At the ωB97X-D3(BJ) level, the gas-phase TS for protolytic formation of RhBr(CO)2 from Rh(CH2CHCH2)(CO)2 and HBr with release of CH3CHCH2 (along the singlet reaction coordinate) shows a breaking rhodium–carbon bond distance of 2.10 angstrom, a Mayer bond order of the breaking Rh–C bond of 1.68, a breaking hydrogen–bromine bond distance of 1.79 angstrom, a Mayer bond order of the breaking H–Br bond of 0.42, a r_Rh–Br (forming bond) of 2.70 angstrom and a forming-bond Rh-Br Mayer BO of 0.43.
At the ωB97X-D3(BJ) level, the transition state of the gas-phase protolysis Rh(EtCp)(CO)2 + HCl → RhCl(CO)2 + EtCpH (singlet path; EtCpH: 1-ethylcyclopentadiene) shows a breaking rhodium–carbon bond distance of 2.23 angstrom, a Mayer bond order of the breaking Rh–C bond of 1.61, a breaking hydrogen–chlorine bond distance of 1.72 angstrom, a Mayer bond order of the breaking H–Cl bond of 0.41, a r_Rh–Cl (forming bond) of 3.22 angstrom and a forming-bond Rh-Cl Mayer BO of 0.19.